Computed values

Q: What does DFT (PBEsol) give for VTiNb₂O₈ in #47?
A: The volume is 10.9 A^3/atom.

When Te (P3121) is measured, the bulk modulus is 23 GPa (measurement temperature between 1 and 300 K).
Task: estimate the r²SCAN+rVV10 result for Te in #221.
Answer: incompressibility 57 GPa

Task: estimate the DFT (PBEsol) result for LaScB4C4 in P4/m.
Answer: density of states within about 0.2 eV of the Fermi energy 0.200 states/eV per atom

Q: What does PET-OMat-S+D3(BJ) (machine-learned potential) give for Mg2CdO3 in Immm (-3% biaxial strain in the (001) plane)?
A: The E(ε) − E(0) is 19.05 meV per atom and the avg. in-plane stress (+ = tension) is -9.756 GPa.

In experiments on unstrained TiN (Fm-3m), the Poisson's ratio is 0.19 (polycrystal, 298 K), the longitudinal speed of sound is 9.4 km/s (Brillouin scattering), the transverse speed of sound is 5.72 km/s (Brillouin scattering) and the Debye temperature is 650 K. In experiments on unstrained TiN (cubic, Fm-3m), the C44 is 163 GPa.
Q: What does DFT (PBEsol) give for rock-salt TiN (using the GaN cell parameters)?
A: The elastic constant C44 is 168.9 GPa, the ν_VRH is 0.223, the polycrystalline longitudinal elastic wave velocity v_l is 10.01 km/s, the transverse acoustic velocity v_T in polycrystalline form is 5.976 km/s and the Debye temperature from elastic constants is 932.6 K.

Task: estimate the DFT (PBEsol) result for SiTa in #119.
Answer: volume 16.5 A^3/atom

As measured, Tm (P63/mmc) has a saturation moment per atom of 7.12 μB (observed saturation moment).
Q: What does DFT-LDA give for hcp Tm in #194?
A: The magnetization M is 1.13 μB per atom.

Q: What does DFT (PBEsol) give for SiGe in #156 (at a pressure of 2 GPa)?
A: The unit-cell edge length a is 3.893 Å, the lattice constant c is 12.76 Å, the theoretical density is 3.996 g/cm3, the average nearest-neighbour interatomic distance is 2.368 Å, the minimum first-shell distance around Ge is 2.383 Å and the d_max from Ge to its first coordination shell is 2.448 Å.